{"compound": "(10-11) CoCu6 surface", "space_group": "R-3m", "system": "10.8 Å film", "method": "BEEF-vdW", "calculated band gap [eV]": 0.00}
{"compound": "NaBGeO4", "space_group": "I-4", "system": "Na-site Pb, 1 in 8", "method": "PBEsol+D3", "calculated largest spacing between adjacent energy levels near the Fermi level [eV]": 3.880, "calculated highest occupied to lowest unoccupied eigenvalue gap [eV]": 0.000}
{"compound": "Sn6SiO8", "space_group": "F-43m", "system": "Mn substituting for Sn, 16.7% Mn", "method": "AM05+U", "total spin moment per cell [μB]": 5, "largest local magnetic moment (spin contribution) [μB]": 4.586}
{"compound": "(10-10) Ti5Si surface", "space_group": "R32", "system": "4.3 Å film", "method": "LDA", "calculated band gap [eV]": 0.00}
{"compound": "(1 1 0) TiSnS4 surface", "space_group": "Imma", "system": "7.5 Å film", "method": "PBEsol", "electron affinity (EA) [eV]": 5.51}
{"compound": "Mg4CdZnS6", "space_group": "P2/m", "system": "Ag substituting for Cd, 1 in 4", "method": "PBEsol", "remark": "doubtful: the moment doesn't fit the electron count, so bands are partly filled on this k-mesh", "total spin moment per cell [μB]": 0.887, "largest local magnetic moment (spin contribution) [μB]": 0.197}
{"compound": "(1 1 0) MnFe2PtNi2 surface", "space_group": "P4mm", "system": "3.7 Å film", "method": "PBEsol", "remark": "not the ground state; doubtful", "near-E_F spin polarization [%]": -53.00}
{"compound": "ScAg2Sb", "space_group": "P4/mmm", "system": "Sc-site Hf, 1 in 8", "method": "PBEsol", "density of states within about 0.4 eV of the Fermi energy [states/eV per atom]": 0.335}